Simulation summary

scalar-relativistic r2SCAN gives an isolated pair of neutral Ga and Bi atoms (lowest electronic state found, spin-unrestricted) a net number of unpaired electrons at 1.8 Å of 0.00, a net number of unpaired electrons at 2 Å of 0.00, a net number of unpaired electrons at 2.2 Å of 2 and a net number of unpaired electrons at 2.4 Å of 2.

HSE06 gives Ga on Si's site next to N on O's site in α-quartz SiO2 (P3221) (charge -1, spin 1/2, about C1 symmetry, nucleus: Ga with 3 O at 1.81 Å and 1 N at 1.87 Å, part of the defect, 1.87 Å from the atom with the most spin) (remark: the isotropic part lacks core polarization) a ⁶⁹Ga isotropic hyperfine coupling of -127 MHz and a b(⁶⁹Ga) (axial hf term, A∥ = a + 2b) of 3.94 MHz.

RPBE//rev-vdW-DF2 gives the CHNC adsorbate on Co(0001) (remark: the same calculation in rev-vdW-DF2 missed its lab check) an E_form (ref. CH₄(g), NH₃(g), H₂(g)) of 4.98 eV.

r2SCAN+rVV10 predicts that a free-standing (110) film of 4 cation layers cut from rutile (P42/mnm) GeO2 (2×1 cell, with 5 H2O taken up on each face per 36 Å² cell) (remark: not checked against measurements; some molecules are loosely bound and turn easily; sensitive to the arrangement of H; the k-mesh can miss a band edge) has an IP (average of both sides) of 5.66 eV, an EA (average of both surfaces) of 2.75 eV and a calculated E_gap (counting any surface states) of 2.91 eV.

rev-vdW-DF2 predicts that PF adsorbed on Si-terminated IrSi(011) (axes b < a < c) has a shortest interfacial P–Ir bond, adsorbate P to surface Ir of 2.35 Å, a shortest interfacial P–Si bond, adsorbate P to surface Si of 2.43 Å and an intramolecular F–P bond length of the adsorbed species of 1.62 Å.

r2SCAN+rVV10 predicts that wurtzite-structure AlN alloyed with Y at 16.7% cation-site occupancy, Y atoms filling entire columns along c (Al₄₀Y₈N₄₈ cell at its equilibrium lattice parameters) has a mean qB(Al) of 2.49 e, a mean qB(Y) of 1.99 e and a mean qB(N) of -2.41 e.

rev-vdW-DF2 predicts that an ordered monolayer of the thiol C18H38S (R-SH → RS* + ½ H2, R = octadecyl) on clean gold (111) surface (grafting density 5.49 molecules/nm², 2 per simulation cell) (remark: this kind of calculation missed its lab check; without the metal adatoms that real thiolates bind; such changes were mostly too negative; without the herringbone reconstruction) has a ΔWF upon coating of -1.65 eV.

HSE06 predicts that interstitial Ru in HfO2 (Pca21) (in the lowest form on its migration path) (remark: a rival form or path lies close; a doubtful electronic state; not checked against measurements) has a lowest principal value of the defect elastic dipole, q = +2, Fermi energy at the valence-band maximum (expansion positive) of 20.4 eV, an intermediate principal value of the force dipole tensor (elastic dipole, positive for dilation of the crystal) in the +2 charge state, EF at the valence band top of 23.7 eV and an elastic dipole tensor, max. principal value (q = +2, EF at VBM, > 0 for expansion) of 40.9 eV.

r2SCAN+rVV10 gives Ir(111) with a quarter monolayer of I (remark: the slab's magnetism may be an artefact; the added element's arrangement is assumed) an E_vac − EF of 4.22 eV.

r2SCAN on r2SCAN+rVV10 geometries gives a substrate-free ZrO₂ film with a thickness of 8 cation layers, cut parallel to the (011) plane of the polar Pca21 crystal (polar axis ∥ c, double-sided HCl adsorption at 1 per 38 Å² per face) (remark: not checked against measurements; it may have no barrier to the lower form; sensitive to the arrangement of H; only metastable) a vacuum level difference between the polar faces (positive minus negative) of -1.82 eV.

r2SCAN predicts that an In atom (neighbours O at 2.04 and 2.05 Å; nearest metal Zn at 3.19 Å; 2.96 Å from the defect) with the most spin in its sphere at an O vacancy holding one H (charge 0; as H on metal; the missing O was bonded to 2 In and 1 Ga; nearest metals Ga at 1.8 Å, In at 2.0 Å, In at 3.0 Å, Zn at 3.1 Å and In at 3.8 Å) in low-density a-InGaZnO₄ (ρ = 4.75 g/cm³) (remark: a learned potential made the glass; this form is never the stable one in HSE06) has a s-orbital spin population in the atom's PAW sphere of 0.204 electrons, a p component of the local spin magnetization in the PAW sphere of 0.111 electrons and a d spin density integrated over the atom's PAW sphere of -0.001 electrons.

BEEF-vdW on rev-vdW-DF2 geometries predicts that an ordered monolayer of the thiol C2H6S (R-SH → RS* + ½ H2, R = ethyl) on clean nickel (111) surface (remark: this kind of calculation missed its lab check) has a surface coverage that minimizes the energy per molecule (out of 3.85, 4.81 and 5.5) of 5.50 molecules/nm².